Task: estimate the HSE06-D3(BJ) on r²SCAN+rVV10 geometries result for one HCl molecule on a substrate-free single-layer h-BN nanosheet with a triangular N-centered tetravacancy lined by 6 O atoms in place of the original rim atoms (at the transition state for permeation).
Answer: theoretical occupied–unoccupied gap at the Brillouin-zone centre (68-atom periodic sheet) 5.10 eV